Simulation summary

r2SCAN+rVV10 run on single Rh atom adsorbed at an A-type, square-microfaceted step of Cu(111) (remark: this method missed its lab check on metal adatoms; the adatom is metastable, as it's lower once it enters or rearranges the surface) finished: E_ads at the step foot (vs. free atom, negative = bound) = -4.743 eV
r2SCAN+rVV10 run on one adsorbed Ir atom at an A-type step (square microfacet) of Ir(111) with an alternating Ir–In step edge (remark: this method missed its lab check on metal adatoms; the adatom is metastable, as it's lower once it enters or rearranges the surface; the added element's arrangement is assumed) finished: E_ads at the step foot (vs. free atom, negative = bound) = -6.916 eV
RPBE run on single Ru adatom at an A step (with a square microfacet), with In in every third site of its edge, of Ru(0001) (remark: the same calculation in r2SCAN+rVV10 missed its lab check on metal adatoms; the adatom is metastable, as it's lower once it enters or rearranges the surface; the added element's arrangement is assumed) finished: E_ads at the step foot (vs. free atom, negative = bound) = -5.705 eV
r2SCAN+rVV10 run on Ru adatom at a close-packed Rh(100) step (remark: this method missed its lab check on metal adatoms; the program warned about an electronic state; functionals disagree on its spin; the slab's magnetism may be an artefact) finished: E_ads at the step foot (vs. free atom, negative = bound) = -5.917 eV